First-principles data

crystal & space group & theory & computed minimum vertical band gap [eV] \\
\hline
MoTe$_{4}$W & No. 187 & GW (G₀W₀@PBE) & 1.290 \\